Computed values

We ran r2SCAN molecular dynamics on the recoil ejection of H from the surface of HCl/Si(100) at a coverage of 3.4 HCl per nm² (starting from the clean p(2×2) buckled-dimer surface) (3.722 eV H recoil perpendicular to and away from the surface, site 0.52 Å below the outermost atom, 1 H–Si surface bond, cell area 1.18 nm², 0 K, one run) and found that its maximum restoring force on the H atom is 2.96 eV/Å, its outward z-displacement of H at max. force is 0.62 Å, its ejection angle from the surface normal as the H clears the surface is 28 degrees, its E_kin,∥(H) on clearing the surface is 0.05 eV, its substrate kinetic energy as the hydrogen atom escapes from the surface is 0.03 eV and its max. displacement in the slab as the H gets clear is 0.07 Å.